Simulation summary

TiV2NiSi2 (space group R-3m) / LDA / DOS near E_F (about ±0.2 eV): 1.109 states/eV per atom
Pt-Pd compound PtPd3 (space group #187), (11-20)-oriented surface, slab thickness = 8.2 Å / GGA-PBEsol (remark: doubtful) / DOS near E_F (about ±0.2 eV): 2.197 states/eV per atom
RhPdZnGa, (110) film, about 8 Å thick, with Al for the outermost Ga / GGA-PBEsol (remark: doubtful) / DOS near E_F (about ±0.2 eV): 0.381 states/eV per atom
Mg-Y-Sc-Al compound MgYScAl (space group #216) / r²SCAN / DOS near E_F (about ±0.2 eV): 0.587 states/eV per atom / avg. Fermi velocity v_F: 3.621 10⁵ m/s